DFT results

According to r²SCAN+rVV10, the reaction I(g) → I(surface) on niobium (110) surface, bare before adsorption, with 3.3 × 10¹⁴ I atoms/cm² adsorbed (0.92 nm^2 surface supercell) (remark: this method missed its lab check) has a ΔEr averaged over coverage from 0 to this value of -4.29 eV.

According to PBEsol, the Ge_Al substitution in the Mo(110)/amorphous Al2O3/Mo(110) sandwich containing 6.2 extra O per nm² (2.4 Å from the outer electrode plane, interface 1, nearest neighbours 5 O, 8.9×10¹³ per cm²) (remark: one site in one model) has a number of electrons donated to the metal gate by the defect, Bader partitioning of -0.21 and a net atomic charge of Ge from Bader analysis of 1.43 e.